Formula, System, Method, Remark, ¹⁷O QCC (C_Q) [MHz]
amorphous InGaZnO4 of low density (5.24 g/cm³), "O atom (bonded to 1 In, 1 Ga and 1 Zn; 3.00 Å from the defect) at an O vacancy (charge +2; the missing O was bonded to 1 In, 1 Ga and 2 Zn; nearest metals In at 2.3 Å, Zn at 2.4 Å, Zn at 2.5 Å, Ga at 2.8 Å and Zn at 3.4 Å)", HSE06 on r2SCAN geometries, such values missed their lab check; a learned potential made the glass, 5.73